Calculated properties

Ta₂CoSi₂ (P4/mbm, #127) (element: Ta) was studied in PBE, where its main component V_zz of the tantalum EFG tensor equals -17.09 10²¹ V/m², its η_Q(Ta) equals 0.40, its C_Q(¹⁸¹Ta) equals 1309.8 MHz and its ¹⁸¹Ta NQR transition frequency ν(±5/2 ↔ ±7/2) equals 276 MHz.